DFT results

amorphous InGaZnO4 generated with a cooling rate of 270 K/ps, Ga atom (bonded to 5 O at 1.87 to 2.10 Å), defect-free, melt-quenched sample 7
functional: r2SCAN with semicore states
remark: such values missed their lab check; a learned potential made the glass
⁷¹Ga C_Q: -13.6 MHz

amorphous Ga2O3 (a-Ga2O3), Ga atom (bonded to 5 O; 3.92 Å from the defect) at interstitial H (charge -1; as H on metal; nearest metals Ga at 1.5 Å, Ga at 2.7 Å, Ga at 2.9 Å, Ga at 3.1 Å and Ga at 3.4 Å)
functional: HSE06 on r2SCAN geometries
remark: such values missed their lab check; a learned potential made the glass; usually not the lowest form at this charge
⁷¹Ga C_Q: -10.6 MHz

amorphous In-Ga-Zn-O (In:Ga:Zn = 2:2:1), Ga atom (bonded to 5 O at 1.85 to 2.04 Å) (the higher in coupling of 2 such), defect-free, melt-quenched sample 6
functional: r2SCAN with semicore states
remark: such values missed their lab check; a learned potential made the glass; the sign means little, as η is near 1
⁷¹Ga C_Q: -17.7 MHz

indium gallium oxide (amorphous, 1 In per 1 Ga), Ga atom (bonded to 5 O; 3.80 Å from the defect) at interstitial H (charge -1; as H on metal; nearest metals In at 1.8 Å, Ga at 2.1 Å, In at 2.3 Å, Ga at 3.3 Å and In at 3.4 Å)
functional: r2SCAN meta-GGA
remark: such values missed their lab check; a learned potential made the glass; usually not the lowest form at this charge
⁷¹Ga C_Q: 11.2 MHz
quadrupolar asymmetry: 0.58

amorphous In-Ga-Zn-O (In:Ga:Zn = 3:2:1), Ga atom (bonded to 4 O; 3.71 Å from the defect) at an O vacancy (charge 0; the missing O was bonded to 3 In and 1 Ga; nearest metals Ga at 1.4 Å, In at 1.8 Å, In at 2.3 Å, In at 2.9 Å and Ga at 3.7 Å)
functional: LAK on r2SCAN geometries
remark: such values missed their lab check; a learned potential made the glass; the structure isn't a minimum in HSE06
⁷¹Ga C_Q: -21.3 MHz

amorphous In-Ga-Zn-O (In:Ga:Zn = 4:2:3), Ga atom (bonded to 4 O at 1.82 to 1.90 Å) (the higher in coupling of 2 such), defect-free, melt-quenched sample 5
functional: r2SCAN meta-GGA
remark: such values missed their lab check; a learned potential made the glass
⁷¹Ga C_Q: 16.3 MHz
quadrupolar asymmetry: 0.55

gallium zinc oxide (amorphous, 5 Ga per 1 Zn), Ga atom (bonded to 5 O at 1.82 to 2.17 Å), defect-free, melt-quenched sample 1
functional: r2SCAN with semicore states
remark: such values missed their lab check; a learned potential made the glass
⁷¹Ga C_Q: -18.7 MHz

amorphous In-Ga-Zn-O (In:Ga:Zn = 1:3:2), Ga atom (bonded to 4 O at 1.82 to 1.86 Å) (the lower in coupling of 2 such), defect-free, melt-quenched sample 4
functional: r2SCAN with semicore states
remark: such values missed their lab check; a learned potential made the glass
⁷¹Ga C_Q: 9.1 MHz

amorphous In-Ga-Zn-O (In:Ga:Zn = 2:1:1), Ga atom (bonded to 4 O at 1.83 to 1.90 Å) (the lower in coupling of 2 such), defect-free, melt-quenched sample 7
functional: LAK on r2SCAN geometries
remark: such values missed their lab check; a learned potential made the glass
⁷¹Ga C_Q: 18.6 MHz

amorphous In-Ga-Zn-O (In:Ga:Zn = 5:1:6), Ga atom (bonded to 4 O at 1.82 to 1.86 Å), defect-free, melt-quenched sample 3
functional: HSE06 on r2SCAN geometries
remark: such values missed their lab check; a learned potential made the glass
⁷¹Ga C_Q: 12.5 MHz

amorphous In-Ga-Zn-O (In:Ga:Zn = 4:1:1), Ga atom (bonded to 5 O; 3.21 Å from the defect) at an O vacancy holding one H (charge +1; as H on metal; the missing O was bonded to 2 In and 2 Ga; nearest metals Ga at 1.8 Å, Ga at 2.0 Å, In at 2.3 Å, In at 2.4 Å and Ga at 3.4 Å)
functional: r2SCAN meta-GGA
remark: such values missed their lab check; a learned potential made the glass
⁷¹Ga C_Q: 25.7 MHz
quadrupolar asymmetry: 0.39

amorphous In-Ga-Zn-O (In:Ga:Zn = 1:2:1), Ga atom (neighbours O at 1.85, 1.88, 1.89 and 1.92 Å; nearest metal Zn at 2.77 Å; 2.91 Å from the defect) at an O vacancy (charge +2; the missing O was bonded to 1 In and 2 Ga; nearest metals In at 1.8 Å, Ga at 2.1 Å, Ga at 2.9 Å, Zn at 3.2 Å and Ga at 3.3 Å)
functional: r2SCAN meta-GGA
remark: such values missed their lab check; a learned potential made the glass
⁷¹Ga C_Q: 13.9 MHz
quadrupolar asymmetry: 0.21